DFT results

With HSE06 on r2SCAN geometries, we obtain for an O atom (bonded to 3 Ga at 1.88 to 2.08 Å) in amorphous In-Ga-O with In:Ga = 1:1 (defect-free, melt-quenched sample 1) (remark: such values missed their lab check; a learned potential made the glass) an oxygen-17 quadrupolar coupling C_Q of 6.46 MHz.
Calculations on an O atom (bonded to 1 In, 1 Ga and 1 Zn at 1.84 to 2.17 Å) (the lower in coupling of 2 such) in amorphous multicomponent oxide with In, Ga and Zn cations in a mole ratio of 1:1:2 (defect-free, melt-quenched sample 1) with r²SCAN (remark: such values missed their lab check; a learned potential made the glass) yield an oxygen-17 quadrupolar coupling C_Q of 4.71 MHz and an electric field gradient asymmetry parameter of 0.40.
Calculations on an O atom (bonded to 2 Ga and 1 Zn; 3.58 Å from the defect) at an O vacancy (charge +2; the missing O was bonded to 1 Ga and 2 Zn; nearest metals Ga at 2.3 Å, Zn at 2.9 Å, Ga at 2.9 Å, Zn at 2.9 Å and Ga at 3.3 Å) in amorphous Ga-Zn-O with Ga:Zn = 5:1 with LAK on r2SCAN geometries (remark: such values missed their lab check; a learned potential made the glass) yield an oxygen-17 quadrupolar coupling C_Q of 4.81 MHz.
Calculations on an O atom (bonded to 2 In and 1 Ga; 2.86 Å from the defect) at an O vacancy (charge +2; the missing O was bonded to 1 In, 1 Ga and 1 Zn; nearest metals Zn at 2.1 Å, Ga at 2.7 Å, In at 2.9 Å, Zn at 3.4 Å and Ga at 3.5 Å) in amorphous In-Ga-Zn oxide (In:Ga:Zn = 1:2:1) with HSE06 on r2SCAN geometries (remark: such values missed their lab check; a learned potential made the glass; includes a lasting rearrangement of the glass) yield an oxygen-17 quadrupolar coupling C_Q of 5.55 MHz.
With LAK on r2SCAN geometries, we obtain for an O atom (bonded to 2 Ga and 2 Zn at 1.90 to 2.18 Å) in a-InGaZnO4 cooled at a rate of 3 × 10¹² K/s (defect-free, melt-quenched sample 3) (remark: such values missed their lab check; a learned potential made the glass) an oxygen-17 quadrupolar coupling C_Q of 3.76 MHz.
Calculations on an O atom (bonded to 1 In, 1 Ga and 2 Zn at 2.00 to 2.16 Å) in amorphous multicomponent oxide with In, Ga and Zn cations in a mole ratio of 3:1:2 (defect-free, melt-quenched sample 1) with HSE06 on r2SCAN geometries (remark: such values missed their lab check; a learned potential made the glass) yield an oxygen-17 quadrupolar coupling C_Q of -2.59 MHz.
Calculations on an O atom (bonded to 2 In and 1 Ga; to 2 In, 1 Ga and 1 Zn without the defect; 3.97 Å from the defect) at interstitial H (charge -1; as H on metal; nearest metals In at 1.9 Å, In at 2.1 Å, Ga at 2.2 Å, Zn at 3.0 Å and Zn at 3.1 Å) in amorphous multicomponent oxide with In, Ga and Zn cations in a mole ratio of 5:1:3 with LAK on r2SCAN geometries (remark: such values missed their lab check; a learned potential made the glass; usually not the lowest form at this charge) yield an oxygen-17 quadrupolar coupling C_Q of 4.00 MHz.
Calculations on an O atom (bonded to 2 In and 2 Zn at 2.03 to 2.22 Å) in amorphous In-Zn-O with In:Zn = 1:1 (defect-free, melt-quenched sample 4) with LAK on r2SCAN geometries (remark: such values missed their lab check; a learned potential made the glass) yield an oxygen-17 quadrupolar coupling C_Q of 1.75 MHz.
Calculations on an O atom (bonded to 1 Ga and 2 Zn; 2.38 Å from the defect) at interstitial H (charge -1; as H on metal; nearest metals Ga at 1.6 Å, Ga at 2.1 Å, Ga at 2.9 Å, Zn at 3.1 Å and Zn at 3.2 Å) in amorphous Ga-Zn-O with Ga:Zn = 2:1 with r²SCAN (remark: such values missed their lab check; a learned potential made the glass; usually not the lowest form at this charge; includes a lasting rearrangement of the glass) yield an oxygen-17 quadrupolar coupling C_Q of 5.42 MHz and an electric field gradient asymmetry parameter of 0.82.
With LAK on r2SCAN geometries, we obtain for an O atom (bonded to 2 In and 2 Zn; 3.15 Å from the defect) at an O vacancy (charge 0; the missing O was bonded to 1 In and 3 Zn; nearest metals In at 1.3 Å, Zn at 1.7 Å, Zn at 2.4 Å, Zn at 2.6 Å and Zn at 3.5 Å) in amorphous In-Zn-O with In:Zn = 1:2 (remark: such values missed their lab check; a learned potential made the glass) an oxygen-17 quadrupolar coupling C_Q of 1.64 MHz.
Calculations on an O atom (bonded to 1 In and 3 Zn; to 4 Zn without the defect; 2.77 Å from the defect) at an O vacancy holding one H (charge +1; as H on metal; the missing O was bonded to 1 In and 3 Zn; nearest metals Zn at 1.7 Å, In at 2.1 Å, Zn at 2.2 Å, Zn at 2.5 Å and Zn at 3.1 Å) in amorphous In-Zn-O with In:Zn = 1:3 with r²SCAN (remark: such values missed their lab check; a learned potential made the glass) yield an oxygen-17 quadrupolar coupling C_Q of 4.11 MHz and an electric field gradient asymmetry parameter of 0.15.
Calculations on an O atom (bonded to 1 In, 2 Ga and 1 Zn at 1.88 to 2.37 Å) in amorphous multicomponent oxide with In, Ga and Zn cations in a mole ratio of 1:3:2 (defect-free, melt-quenched sample 5) with r2SCAN with semicore states (remark: such values missed their lab check; a learned potential made the glass) yield an oxygen-17 quadrupolar coupling C_Q of 3.84 MHz.
Calculations on an O atom (neighbours In at 2.00 Å (which has 5 O), In at 2.03 Å (5 O), In at 2.24 Å (6 O), In at 2.62 Å (6 O); 2.72 Å from the defect) at an O vacancy holding one H (charge +1; as H on metal; the missing O was bonded to 3 In; nearest metals In at 2.0 Å, In at 2.1 Å, In at 2.2 Å, In at 3.7 Å and In at 3.7 Å) in amorphous In-Ga oxide (In:Ga = 3:1) with HSE06 on r2SCAN geometries (remark: such values missed their lab check; a learned potential made the glass) yield an oxygen-17 quadrupolar coupling C_Q of 4.38 MHz and an electric field gradient asymmetry parameter of 0.18.
With HSE06 on r2SCAN geometries, we obtain for an O atom (bonded to 1 In, 1 Ga and 2 Zn; 2.94 Å from the defect) at an O vacancy holding two H (charge +2; as one H on metal and a hydroxyl; the missing O was bonded to 2 In and 2 Ga; nearest metals Ga at 1.8 Å, Ga at 2.2 Å, In at 2.4 Å, In at 2.5 Å and Zn at 3.5 Å) in amorphous multicomponent oxide with In, Ga and Zn cations in a mole ratio of 4:2:3 (remark: such values missed their lab check; a learned potential made the glass) an oxygen-17 quadrupolar coupling C_Q of 4.93 MHz.
Calculations on an O atom (bonded to 3 Ga; 3.52 Å from the defect) at an O vacancy (charge +2; the missing O was bonded to 3 Ga; nearest metals Ga at 2.3 Å, Ga at 2.4 Å, Ga at 2.7 Å, Ga at 3.0 Å and Ga at 3.3 Å) in Ga2O3 (amorphous) with LAK on r2SCAN geometries (remark: such values missed their lab check; a learned potential made the glass) yield an oxygen-17 quadrupolar coupling C_Q of 4.43 MHz.
Calculations on an O atom (bonded to 2 In and 1 Zn at 1.87 to 2.11 Å) in amorphous multicomponent oxide with In, Ga and Zn cations in a mole ratio of 3:1:1 (defect-free, melt-quenched sample 3) with r2SCAN with semicore states (remark: such values missed their lab check; a learned potential made the glass) yield an oxygen-17 quadrupolar coupling C_Q of 5.24 MHz.